Computed values

When a (001) slab of MgS (No. 136) (10.2 Å slab) is calculated with HSE12 (remark: doubtful: it includes the strain energy of another functional's geometry), the surface energy per unit area is 0.66 J/m^2.

We ran HISS on a (010) slab of Ti2V2C3 (No. 12) (7.5 Å slab) and found that its workfunction is 3.17 eV.